DFT results

When Vac$_{N}^{×}$ (site 4 of 8) in SiGe$_{5}$N$_{8}$ in Pm, No. 6 (28-atom cell, from the pure elements) is calculated with GGA-PBEsol (remark: doubtful: it includes the strain energy of another functional's geometry), the defect formation energy is 2.88 eV.
We ran GGA-PBEsol on a neutral Cd vacancy (site 4 of 4) in Cd6SSe5 in R3 (24-atom cell, from the pure elements) and found that its defect formation energy is 3.50 eV.
We ran rev-vdW-DF2 on Te$_{W}^{×}$ (next to 6 S) in W$_{2}$S$_{3}$Te in P3m1, No. 156 (24-atom cell, from the pure elements) and found that its defect formation energy is 5.50 eV.
We ran r²SCAN on Vac$_{N}^{×}$ in ZrN in P6$_{3}$/mmc, No. 194 (36-atom cell, Zr-rich) (remark: doubtful: it includes the strain energy of another functional's geometry) and found that its defect formation energy is -0.15 eV.
We ran MACE-MPA-0 (machine-learned potential) on Vac$_{Mn}^{×}$ in KMnBi in P4/nmm, No. 129 (24-atom cell, from the pure elements) and found that its defect formation energy is -0.47 eV.
We ran LAK on Zr$_{Zn}^{×}$ in ZrNi$_{4}$Zn in F$\bar{4}$3m, No. 216 (24-atom cell, from the pure elements) (remark: doubtful: it includes the strain energy of another functional's geometry) and found that its defect formation energy is 0.59 eV.
We ran rev-vdW-DF2 on Vac$_{Se}^{×}$ in WMo$_{3}$Se$_{2}$Te$_{6}$ in Pmm2, No. 25 (24-atom cell, from the pure elements) and found that its defect formation energy is 3.31 eV.
When Vac$_{O}^{×}$ in Ge$_{2}$CO$_{2}$ in I$\bar{4}$m2, No. 119 (under -0.5% of biaxial strain in the (001) plane (on the ordered crystal's own axes), 25-atom cell, from the pure elements) is calculated with LDA (remark: doubtful: it includes the strain energy of another functional's geometry), the defect formation energy is 3.95 eV.
When Na$_{Ni}^{×}$ in Na$_{2}$NiO$_{2}$ in Immm, No. 71 (35-atom cell, from the pure elements) is calculated with r²SCAN+rVV10 (remark: doubtful: it includes the strain energy of another functional's geometry), the defect formation energy is 0.78 eV.
We ran LDA on a neutral Ge interstitial in SnGe in P-3m1 (36-atom cell, Ge-rich) (remark: doubtful) and found that its defect formation energy is 0.70 eV.
We ran GGA-PBEsol on Vac$_{C}^{×}$ (next to 6 Ti) in HfTi$_{3}$C$_{2}$N$_{2}$ in Pmm2, No. 25 (32-atom cell, from the pure elements) and found that its defect formation energy is 1.23 eV.
When Vac$_{Na}^{×}$ (site 3 of 3) in Na$_{14}$Mn$_{2}$O$_{9}$ in P$\bar{3}$, No. 147 (25-atom cell, from the pure elements) is calculated with r²SCAN, the defect formation energy is 1.09 eV.
We ran GGA-PBEsol on Vac$_{O}^{×}$ (next to 1 O, 2 Si and 1 Sn) in SnSi$_{3}$O$_{8}$ in Cmmm, No. 65 (24-atom cell, from the pure elements) and found that its defect formation energy is 3.94 eV.
We ran MACE-MPA-0+D3(BJ) (machine-learned potential) on Vac$_{In}^{×}$ in InAl$_{2}$As$_{3}$ in P3m1, No. 156 (24-atom cell, from the pure elements) and found that its defect formation energy is 2.29 eV.
We ran PET-MAD-S 1.6 (machine-learned potential) on H$_{i}^{×}$ in Cd$_{2}$STe in P3m1, No. 156 (36-atom cell, from the pure elements) and found that its defect formation energy is 0.99 eV.
We ran TPSS on Vac$_{In}^{×}$ in InAlN$_{2}$ in R$\bar{3}$m, No. 166 (28-atom cell, from the pure elements) (remark: doubtful: it includes the strain energy of another functional's geometry) and found that its defect formation energy is 3.24 eV.
We ran LAK on a neutral Ge-on-Sn antisite (next to 3 Ge and 1 Sn) in SnGe3 in P1 (24-atom cell, Sn-rich) (remark: doubtful: it includes the strain energy of another functional's geometry) and found that its defect formation energy is -0.58 eV.
When Vac$_{Al}^{×}$ (4-fold site) in sillimanite (Al$_{2}$SiO$_{5}$) in Pnma, No. 62 (32-atom cell, from the pure elements) is calculated with LDA (remark: doubtful: it includes the strain energy of another functional's geometry), the defect formation energy is 13.87 eV.
We ran LDA on Vac$_{Si}^{×}$ (next to 2 Ni, 4 Pt and 4 Si) in PtNiSi$_{2}$ in P4mm, No. 99 (32-atom cell, from the pure elements) and found that its defect formation energy is 0.67 eV.
We ran PET-MAD-S 1.6 (machine-learned potential) on Vac$_{Nb}^{×}$ (site 2 of 2) in TiNb$_{2}$Mo$_{2}$N$_{5}$ in P3m1, No. 156 (40-atom cell, from the pure elements) and found that its defect formation energy is 0.81 eV.
We ran LDA on Vac$_{Ba}^{×}$ in BaFe$_{2}$Se$_{3}$ in Cmcm, No. 63 (24-atom cell, from the pure elements) and found that its defect formation energy is 3.97 eV.
We ran PET-OMat-S (machine-learned potential) on a neutral Cd-site vacancy (next to 2 S and 2 Se) in orthorhombic Cd3SSeTe in No. 44 (30-atom cell, from the pure elements) and found that its defect formation energy is 3.02 eV.
We ran WC on a neutral Au vacancy (site 3 of 3) in Au5CuSn6 in R-3 (24-atom cell, from the pure elements) (remark: doubtful: it includes the strain energy of another functional's geometry) and found that its defect formation energy is 0.65 eV.
We ran MACE-MPA-0 (machine-learned potential) on Vac$_{N}^{×}$ (next to 3 Sc and 3 Y) in YSc$_{2}$InN$_{4}$ in R3m, No. 160 (32-atom cell, from the pure elements) and found that its defect formation energy is 3.75 eV.
We ran PET-OMAD-S+D3(BJ) (machine-learned potential) on Vac$_{S}^{×}$ in Ga$_{4}$Te$_{2}$SeS in P3m1, No. 156 (32-atom cell, from the pure elements) and found that its defect formation energy is 3.31 eV.
We ran GGA-PBE on a neutral Ge interstitial in Si3Ge in Imm2 (32-atom cell, Si-rich) (remark: doubtful) and found that its defect formation energy is 2.58 eV.
When Vac$_{Si}^{×}$ (site 2 of 5) in GeSi$_{5}$N$_{8}$ in Pm, No. 6 (28-atom cell, from the pure elements) is calculated with MACE-MPA-0 (machine-learned potential), the defect formation energy is 11.57 eV.
We ran MACE-MPA-0 (machine-learned potential) on Zr$_{Hf}^{×}$ in HfZrO$_{4}$ in P$\bar{4}$m2, No. 115 (24-atom cell, from the pure elements) and found that its defect formation energy is 0.59 eV.
We ran GGA-PBE on Ir$_{Pt}^{×}$ in Ir$_{2}$PtNiSi$_{4}$ in Pm, No. 6 (32-atom cell, from the pure elements) and found that its defect formation energy is 0.02 eV.
When Vac$_{B}^{×}$ in HfB$_{2}$ in P$\bar{3}$m1, No. 164 (54-atom cell, B-rich) is calculated with GGA-PBEsol, the defect formation energy is 3.48 eV.
When Vac$_{Zn}^{×}$ in smithsonite (ZnCO$_{3}$) (40-atom cell, from the pure elements) is calculated with LDA (remark: doubtful: it includes the strain energy of another functional's geometry), the defect formation energy is 5.68 eV.
When a neutral O vacancy (site 3 of 4) in PbSnO2 in I-4m2 (32-atom cell, from the pure elements) is calculated with rVV10 (remark: doubtful), the defect formation energy is 3.89 eV.